Computed values

Within r²SCAN+D3(BJ), Bi<sub>4</sub>Sn<sub>3</sub>O<sub>12</sub> [I4/mmm] is found to have a hole mass (harmonic mean over directions) of 1.368 m_e.